Calculated properties

When Ta on the Al site in GaAl7N8 (Cm) (ordered-alloy cell, site 4b, N coordination number 4, mean interatomic distance to these N atoms 1.89 Å) is calculated with r2SCAN with HSE06 band edges, the ZPL energy for hole capture by the +1 charge state is 3.39 eV, the Franck–Condon shift for hole capture at charge +1 is 0.79 eV, the avg. phonon energy (h⁺ capture at q = +1) is 86 meV, the Huang–Rhys factor (lower bound) for hole capture in the +1 charge state is 9.2, the classical energy barrier for hole capture by multiphonon emission at charge +1 is 2.14 eV and the free-to-bound emission linewidth at 300 K (hole capture in charge state +1) is 0.63 eV.
We ran r2SCAN+rVV10 on a vacuum-separated Hf0.5Zr0.5O2 (101) slab containing 8 cation planes and constructed from the non-centrosymmetric orthorhombic structure (space group Pca2_1) (polar c axis, alternating Hf/Zr planes, 1 × (O → NH) per 37 Å² surface cell on each side) (remark: not checked against measurements) and found that its effective coordination number in cation layer 1, counted from the positively polarized surface is 5.1, its effective coordination number in cation layer 2, counted from the positively polarized surface is 6.6, its effective coordination number in cation layer 3, counted from the positively polarized surface is 6.6, its effective coordination number in cation layer 4, counted from the positively polarized surface is 6.6, its effective coordination number in cation layer 5, counted from the positively polarized surface is 6.5 and its effective coordination number in cation layer 6, counted from the positively polarized surface is 6.4.